Calculated properties

DFT (r2SCAN) gives IrRb₄O₆ (space group R-3c) an iridium 5d density of states at the Fermi energy per eV per iridium atom of 0.97 and an oxygen 2p density of states at the Fermi energy per eV per oxygen atom of 0.30.
DFT (r2SCAN) gives Zn₂Au₂Cu₂Pd (space group C2/m) a palladium 4d density of states at the Fermi energy per eV per palladium atom of 0.18, a copper 3d density of states at the Fermi energy per eV per copper atom of 0.095, a gold 5d density of states at the Fermi energy per eV per gold atom of 0.079 and a zinc 3d density of states at the Fermi energy per eV per zinc atom of 0.007.
DFT (r2SCAN) gives Pt₈Ti₂Si (space group Immm) a titanium 3d density of states at the Fermi energy per eV per titanium atom of 0.23, a platinum 5d density of states at the Fermi energy per eV per platinum atom of 0.18 and a silicon 3p density of states at the Fermi energy per eV per silicon atom of 0.082.
DFT (r2SCAN) predicts that InScBa₂O₆ (space group Fm-3m) has a barium 5d density of states at the Fermi energy per eV per barium atom of 0.055, a scandium 3d density of states at the Fermi energy per eV per scandium atom of 0.043, an indium 5s density of states at the Fermi energy per eV per indium atom of 0.003, an indium 5p density of states at the Fermi energy per eV per indium atom of 0.019 and an oxygen 2p density of states at the Fermi energy per eV per oxygen atom of 0.95.
DFT (r2SCAN) gives Nb₅Si (space group Cmmm) a niobium 4d density of states at the Fermi energy per eV per niobium atom of 0.70 and a silicon 3p density of states at the Fermi energy per eV per silicon atom of 0.30.
DFT (r2SCAN) predicts that Li4Ir2GaSi (space group P-4m2) has an iridium 5d density of states at the Fermi energy per eV per iridium atom of 0.45, a gallium 4s density of states at the Fermi energy per eV per gallium atom of 0.062, a gallium 4p density of states at the Fermi energy per eV per gallium atom of 0.40 and a silicon 3p density of states at the Fermi energy per eV per silicon atom of 0.38.
DFT (r2SCAN) predicts that ZnAuY (space group Pnma) has an yttrium 4d density of states at the Fermi energy per eV per yttrium atom of 0.92, a gold 5d density of states at the Fermi energy per eV per gold atom of 0.057 and a zinc 3d density of states at the Fermi energy per eV per zinc atom of 0.007.
DFT (r2SCAN) predicts that TlZnDy (space group P6₃/mmc) has a dysprosium 5d density of states at the Fermi energy per eV per dysprosium atom of 0.99, a zinc 3d density of states at the Fermi energy per eV per zinc atom of 0.014, a thallium 6s density of states at the Fermi energy per eV per thallium atom of 0.007 and a thallium 6p density of states at the Fermi energy per eV per thallium atom of 0.26.
DFT (r2SCAN) predicts that Fe₄MoTi₅ (space group P4/mmm) has a titanium 3d density of states at the Fermi energy per eV per titanium atom of 0.31, a molybdenum 4d density of states at the Fermi energy per eV per molybdenum atom of 1.30 and an iron 3d density of states at the Fermi energy per eV per iron atom of 0.23.
DFT (r2SCAN) gives CrMo₄Ta₃ (space group P4/mmm) a tantalum 5d density of states at the Fermi energy per eV per tantalum atom of 0.30, a molybdenum 4d density of states at the Fermi energy per eV per molybdenum atom of 0.45 and a chromium 3d density of states at the Fermi energy per eV per chromium atom of 0.42.
DFT (r2SCAN) gives BaRh2Ga2 (space group Fddd) a barium 5d density of states at the Fermi energy per eV per barium atom of 0.039, a rhodium 4d density of states at the Fermi energy per eV per rhodium atom of 0.042, a gallium 4s density of states at the Fermi energy per eV per gallium atom of 0.006 and a gallium 4p density of states at the Fermi energy per eV per gallium atom of 0.073.
DFT (r2SCAN) predicts that SnAu (space group I4/mmm) has a gold 5d density of states at the Fermi energy per eV per gold atom of 0.091, a tin 5s density of states at the Fermi energy per eV per tin atom of 0.076 and a tin 5p density of states at the Fermi energy per eV per tin atom of 0.57.
DFT (r2SCAN) gives InTa₄ (space group C2/m) a tantalum 5d density of states at the Fermi energy per eV per tantalum atom of 0.94, an indium 5s density of states at the Fermi energy per eV per indium atom of 0.030 and an indium 5p density of states at the Fermi energy per eV per indium atom of 0.21.
DFT (r2SCAN) gives In₃Ti₂Hf₃ (space group P6₃/mcm) a hafnium 5d density of states at the Fermi energy per eV per hafnium atom of 0.94, a titanium 3d density of states at the Fermi energy per eV per titanium atom of 0.85, an indium 5s density of states at the Fermi energy per eV per indium atom of 0.005 and an indium 5p density of states at the Fermi energy per eV per indium atom of 0.12.
DFT (r2SCAN) predicts that NaNiUSe3 (space group Cmcm) has a nickel 3d density of states at the Fermi energy per eV per nickel atom of 0.64, a uranium 6d density of states at the Fermi energy per eV per uranium atom of 0.12, a uranium 5f density of states at the Fermi energy per eV per uranium atom of 1.10 and a selenium 4p density of states at the Fermi energy per eV per selenium atom of 0.085.
DFT (r2SCAN) gives NiErSi₃ (space group Cmmm) an erbium 5d density of states at the Fermi energy per eV per erbium atom of 0.42, a nickel 3d density of states at the Fermi energy per eV per nickel atom of 0.22 and a silicon 3p density of states at the Fermi energy per eV per silicon atom of 0.14.